Relaxed structures from a DFT study of the reaction H2O* → OH* + H* on Al/Rh-terminated RhAl(110) precovered with 3.0 AlCl per nm²

They can include metastable forms and reference structures, such as a clean host or a free molecule. Learned potentials proposed many of the starting structures, and made any amorphous part.

A slab (Al35Cl3Rh32), relaxed in rev-vdW-DF2 with the first 32 atoms held:
70
Lattice="10.3569 0 0 -3.4523 9.7646 0 0 0 22.5" pbc="T T F"
Rh 0.863 1.221 6
Al 3.452 1.221 6
Rh 6.042 1.221 6
Al 8.631 1.221 6
Al 0 3.662 6
Rh 2.589 3.662 6
Al 5.178 3.662 6
Rh 7.768 3.662 6
Rh -0.863 6.103 6
Al 1.726 6.103 6
Rh 4.315 6.103 6
Al 6.905 6.103 6
Al -1.726 8.544 6
Rh 0.863 8.544 6
Al 3.452 8.544 6
Rh 6.042 8.544 6
Al 0 0 8.114
Rh 2.589 0 8.114
Al 5.178 0 8.114
Rh 7.768 0 8.114
Rh -0.863 2.441 8.114
Al 1.726 2.441 8.114
Rh 4.315 2.441 8.114
Al 6.905 2.441 8.114
Al -1.726 4.882 8.114
Rh 0.863 4.882 8.114
Al 3.452 4.882 8.114
Rh 6.042 4.882 8.114
Rh -2.589 7.324 8.114
Al 0 7.324 8.114
Rh 2.589 7.324 8.114
Al 5.179 7.324 8.114
Rh 0.869 1.22 10.194
Al 3.466 1.24 10.247
Rh 6.048 1.211 10.198
Al 8.624 1.224 10.244
Al 5.159 3.646 10.248
Al 0.017 3.669 10.24
Rh 2.591 3.66 10.184
Rh 7.767 3.668 10.198
Rh -0.893 6.122 10.221
Al 1.738 6.1 10.246
Rh 4.336 6.094 10.188
Al -1.722 8.543 10.247
Al 3.433 8.533 10.242
Rh 6.056 8.526 10.221
Rh 0.845 8.555 10.188
Al 6.907 6.104 10.251
Rh 2.594 7.328 12.248
Al 0 0.004 12.313
Rh 7.761 0.04 12.32
Rh 4.29 2.44 12.274
Rh 9.481 2.411 12.306
Rh 0.89 4.857 12.255
Rh 6.055 4.93 12.3
Rh -0.867 9.737 12.302
Al 6.837 2.499 12.389
Al -1.66 4.82 12.403
Al 0.074 7.279 12.384
Al 5.112 7.377 12.414
Al 1.714 2.419 12.513
Al 3.466 4.888 12.478
Rh -2.576 7.313 12.487
Al 1.722 9.76 12.514
Al 8.623 1.246 14.256
Al 6.811 5.94 14.319
Al -1.599 8.694 14.31
Cl 8.653 1.227 16.352
Cl 6.737 5.738 16.401
Cl -1.513 8.866 16.395
